Calculations on Ti5Ru6Sn [Immm] with r2SCAN yield a ħω_p of 1.53 eV, a √⟨v_F²⟩ of 3.43 ×10⁵ m/s, a product of resistivity and mean free path of 78.0 ×10⁻¹⁶ Ω m², a lowest plasma frequency ωp of 1.28 eV, a largest intraband plasma frequency of 1.72 eV and a product of bulk resistivity and mean free path (ρ0λ) along the optimal axis of 65.0 ×10⁻¹⁶ Ω m².